First-principles data

According to r²SCAN, orthorhombic RuTiP (Pnma, orthorhombic) has a volume of 14 Å³/atom.
At the r²SCAN level, orthorhombic Cu2Mg5Sr (Immm, orthorhombic) shows a volume of 23 Å³/atom.
According to r²SCAN, MgNb2Rh2 (P4/mbm) has a volume of 17 Å³/atom.
At the r²SCAN level, MnPd2Zn (Pmmm) shows a volume of 14 Å³/atom.